First-principles data

Q: What does r²SCAN give for a Be₈WGe₇As₁₆(103) slab [No. 82]?
A: The surface formation energy is 0.91 J m⁻².